Computed values

| Compound | System | Theory | Remark | Defect formation energy with the hydrogen-passivated site as the starting structure, charge +1 [eV] |
|---|---|---|---|---|
| threefold-coordinated Si with two O and one Si neighbours and an unpaired dangling bond, near the SiO₂/Si(001) interface (model 2) | 0.9 Å inside amorphous SiO₂ from interface 1, E_F set at E_V of Si, exchange with H₂ molecules | DFT-HSE06 | one site in one model; the defect moves or rebonds away from this site; not checked against measurements | -0.29 |